r²SCAN run on tetragonal AlAgV2 (P4/nmm) finished: density = 6.50 g cm⁻³, cohesive energy of the solid = 4.12 eV atom⁻¹, density of states at the Fermi energy = 0.44 per eV per atom
r²SCAN+U run on triclinic Ti3O5 (trititanium pentoxide) (P-1) (remark: the magnetic order is undecided) finished: maximum local moment m_max = 0.66 μB, saturation magnetisation μ_0M_s = 0.13 T, energetic preference for ferromagnetism over the lowest-lying alternative ordering = -9.3 meV per magnetic atom
r²SCAN+rVV10 run on monoclinic Cr2Ni2Se5 (C2/m) finished: volume = 17.9 Å³ per atom
r²SCAN run on monoclinic MoCoSrN3 (P21/c) finished: density = 5.47 g cm⁻³, energy relative to competing phases = 31 meV per atom, cohesive energy of the solid = 5.06 eV atom⁻¹
r²SCAN+rVV10 run on SnSiO4 (Pbcn) finished: volume = 9.7 Å³ per atom
r²SCAN run on WMo3N8 (P-6m2) finished: calculated energy gap = 1.24 eV
r²SCAN+rVV10 run on monoclinic GaPdS3 (P2/c) finished: formation enthalpy = -0.56 eV atom⁻¹
r²SCAN run on monoclinic Co4MnW3B4 (Pm) finished: formation enthalpy = -0.32 eV atom⁻¹